First-principles data

hybrid DFT (HSE06) run on O dangling bond (backed by one Si) near the interface of SiO2 on Si(001) under 1.5% biaxial compression, 5.4 Å into the a-SiO2 from interface 1 (remark: one site in one model; one charge is only metastable; a nearby site is lower; a lower state of another sort isn't counted; this method missed its lab check) finished: vertical (Franck–Condon) transition level from charge state 0 to -1, above EV of Si = 0.87 eV, lattice relaxation energy following the vertical 0 → -1 transition = 1.10 eV, ΔQ = (Σ mi ΔR_i²)^½ between charge states 0 and -1 = 2.5 amu^½ Å